Compound & Space group & Method & Remark & Highest zone-center phonon [cm-1] \\
\hline
NaCuCl2 & P3m1 & r2SCAN+D3(BJ) & without LO-TO splitting & 248 \\